{"compound": "reactant complex of the gas-phase protolysis Ir(acac)(cod) + H2O2 → Ir(OOH)(cod) + Hacac", "system": "singlet; Hacac: acetylacetone (enol), acac: acetylacetonate, cod: 1,5-cyclooctadiene", "method": "ωB97X-D3(BJ)", "Ir–O separation for the bond that undergoes scission in the reaction [Å]": 2.05, "MBO(Ir–O) for the bond broken during the reaction": 0.91, "H–O separation for the bond that undergoes scission in the reaction [Å]": 0.98, "MBO(H–O) for the bond broken during the reaction": 0.86, "distance between the Ir and O atoms that become bonded in the reaction [Å]": 3.31, "Ir-O Mayer bond order (bond formed by the reaction)": 0.08}